Computed values

r2SCAN gives RbSeS2 in P1 (remark: doubtful: it relaxed to a cell whose proportions differ from the given one's by over 8%) a bulk modulus B_0 of 8 GPa.

PET-OMat-S (machine-learned potential) predicts that the V-Co compound V5Co in Cmmm has a bulk modulus B_0 of 189 GPa.

HSE06 gives the Ta-Nb-Mo compound Ta4NbMo2 in Cmmm a bulk modulus B_0 of 217 GPa.

PET-MAD-S 1.6 (machine-learned potential) gives Fr2TeS2 in Cmc2_1 a bulk modulus B_0 of 13 GPa.

PBEsol gives Sc5In4Ga in P4/mmm a bulk modulus B_0 of 76 GPa.

PBEsol gives the Nb-Rh-Pt-Pd compound NbRhPtPd in I-4m2 a bulk modulus B_0 of 263 GPa.

PBEsol gives GaAl2As3 in Pmn21 a bulk modulus B_0 of 72 GPa.

MEAM (force field) predicts that MnNi5 in Cmmm has a bulk modulus B_0 of 181 GPa.

HSE06 predicts that Sr2Pt4NiGe3 (strontium platinum nickel germanide) in P-4m2 has a bulk modulus B_0 of 114 GPa.

HSE06 predicts that Li3Hg2In3S8 in P-4 has a bulk modulus B_0 of 44 GPa.

Stillinger-Weber (force field) predicts that Zn5S2SeTe2 in I-4m2 has a bulk modulus B_0 of 86 GPa.

PBEsol gives Hf3Ni2Ge3 (hafnium nickel germanide) in Cmcm a bulk modulus B_0 of 168 GPa.

MACE-MPA-0 (machine-learned potential) predicts that SrRhPdP2 (strontium rhodium palladium phosphide) in I-4m2 has a bulk modulus B_0 of 100 GPa.

SevenNet-l3i5 (machine-learned potential) gives Fe5Ni6Ge (iron nickel germanide) in Immm a bulk modulus B_0 of 159 GPa.

MACE-MPA-0 (machine-learned potential) gives the Pd-Cu-Ni-In compound Pd4CuNiIn6 in I4/mmm a bulk modulus B_0 of 103 GPa.

r2SCAN predicts that PuSe in Fm-3m (remark: doubtful) has a bulk modulus B_0 of 60 GPa. In the lab, it shows a bulk modulus of 98 GPa.